{"formula": "Ni2GeO4F2", "sg": "Pnma", "xc": "CHGNet 0.3.0 (machine-learned potential)", "lowest optical phonon frequency at Γ (imaginary shown as negative) [cm^-1]": 63.97}
{"formula": "magnesium tin nitride", "sg": "R3m", "xc": "PET-OMAD-S (machine-learned potential)", "lowest optical phonon frequency at Γ (imaginary shown as negative) [cm^-1]": 123.3}
{"formula": "Mg4Zn3O7", "sg": "R-3m", "xc": "rigid-ion Morse (force field)", "lowest optical phonon frequency at Γ (imaginary shown as negative) [cm^-1]": 78.59}
{"formula": "SrCaTi2O6", "sg": "I-42m", "case": "(001) in-plane biaxial strain of -1.2%", "xc": "GGA-PBEsol", "lowest optical phonon frequency at Γ (imaginary shown as negative) [cm^-1]": -43.79, "average high-frequency dielectric constant": 6.306, "static refractive index n(0) averaged over directions": 2.511, "birefringence Δn (n_e − n_o)": -0.007}
{"formula": "cobalt aluminide", "sg": "P-6m2", "xc": "GGA-PBE", "lowest optical phonon frequency at Γ (imaginary shown as negative) [cm^-1]": 227.1}
{"formula": "CaZnTe2", "sg": "R-3m", "xc": "PET-OMat-S (machine-learned potential)", "lowest optical phonon frequency at Γ (imaginary shown as negative) [cm^-1]": 50.52}
{"formula": "HgPbSTe", "sg": "R3m", "xc": "PET-OMAD-S (machine-learned potential)", "lowest optical phonon frequency at Γ (imaginary shown as negative) [cm^-1]": 64.44}
{"formula": "CePdSn", "sg": "F-43m", "xc": "MACE-MPA-0 (machine-learned potential)", "lowest optical phonon frequency at Γ (imaginary shown as negative) [cm^-1]": 93.01}